{"formula": "Pd3PtCu4", "sg": "P4/mmm", "case": "50% unlike-species pairs, P4/mmm ordering", "xc": "RPA@r2SCAN", "energy relative to the Im-3m order [meV/atom]": 27.43}